First-principles data

Compound	Space group	Method	Remark	Largest local magnetic moment (spin contribution) [μB]
SrFe2ZrO6	Pmn21, no. 31	HSE06 hybrid DFT	not the ground state	4.102
Na2CrF4	P21/c	r2SCAN meta-GGA	-	3.270